Task: estimate the r²SCAN+rVV10 result for the reaction Ru(EtCp)2 → C14H17Ru* + H* (by C-H scission; Ru(EtCp)2 = bis(ethylcyclopentadienyl)ruthenium) at a full inhibitor layer of 1-hexyne (bound by BuCCH → C6H9* + ½ H2; 6.3 per nm²), less one molecule per cell, on bare Ru(0001) slab (surface cell area 1.57 nm²).
Answer: reacting C-H distance at the transition state 1.69 Å, reacting H-Ru distance at the transition state 1.86 Å and reacting C-Ru distance at the transition state 2.35 Å